* TiN(111)/monoclinic HfO₂(001)/TiN(111) capacitor, Hf atom (bonded to 6 O at 1.99 to 2.36 Å; 2.7 Å into the monoclinic HfO2(001) from the electrode's outer plane) in a stack: LAK ΔSCF on r²SCAN geometries (remark: atoms' shifts narrowly missed their lab check; one small model of the interface; a final state screened by an electron from the metal, up to 1 eV under the poorly screened one; the oxide's binding energies are probably too high) difference of the Hf 4f binding energy from that of gaseous HfF4 (the solid's counted from the Fermi level, and the gas's from the vacuum level) -8.62 eV